First-principles data

An O atom (bonded to 1 In, 1 Ga and 1 Zn; 3.00 Å from the defect) at interstitial H (charge -1; as a hydroxyl; nearest metals Ga at 2.5 Å, Ga at 2.7 Å, In at 2.7 Å, Zn at 2.7 Å and Ga at 2.8 Å) in amorphous InGaZnO4 was studied in r2SCAN (remark: not checked against measurements; a learned potential made the glass; it may ionize in a larger cell; metals trap two of the electrons, and in HSE06 such forms are almost never as stable as charge +1; includes a lasting rearrangement of the glass; without the cell's charged background, about 0.2 eV higher per unit of positive charge; with the core hole its sign may differ), where its initial-state O 1s binding-energy shift (relative to its element's mean in the defect-free film) equals -0.37 eV and its initial-state O 1s binding-energy shift (relative to the same atom without the defect) equals -0.02 eV.